CH2CH2OH adsorbed on Mo(110) precovered with 2.3 acac per nm², 1.75 nm² cell, acac: acetylacetonate | rev-vdW-DF2 (remark: the layer has a lower arrangement that the search missed) | d_O–H of the adsorbed species 0.98 Å